r2SCAN predicts that La4Y2Sn3N2 (#44) has an enthalpy of mixing ΔH_mix from the I4/mmm end members La6Sn3N2 and Y6Sn3N2 of 37.20 meV/atom.